Computed values

Within HSE06 on r2SCAN geometries, an O atom (of a hydroxyl; neighbours In at 2.28 Å (which has 6 O), In at 2.30 Å (6 O), In at 2.31 Å (6 O); H at 0.977 Å; 0.98 Å from the defect) at interstitial H (charge +1; as a hydroxyl; nearest metals In at 2.6 Å, Zn at 2.7 Å, In at 2.7 Å, Ga at 2.7 Å and In at 2.8 Å) in amorphous phase of In-Ga-Zn-O with 3:1:1 cation stoichiometry (remark: such values missed their lab check; a learned potential made the glass) is found to have a ¹⁷O quadrupole coupling constant (C_Q) of -6.23 MHz and an asymmetry parameter η of the electric field gradient tensor of 0.25. Within r²SCAN, interstitial He at the coherent twin boundary on (111) in SiC in F-43m (a rotation twin, charge 0) (remark: not checked against measurements) is found to have a minimum segregation energy over the fault sites (E_seg < 0 when bound) of -0.569 eV. Within GGA-PBEsol, interstitial Sn in hexagonal La2O3 in P-3m1 (in the lowest form on its migration path) (remark: not checked against measurements) is found to have a relaxation volume of the defect with charge 0 of 38.3 Å^3. Cu 4-mer on clean Si(100) reconstructed p(2×2) with buckled dimers (lowest-energy isomer identified, without surface reaction) was studied in r2SCAN+rVV10 (remark: this method missed its lab check; may include a change of the surface itself; an atom lies within the surface), where its E_detach (one atom to an isolated adatom) equals 0.49 eV.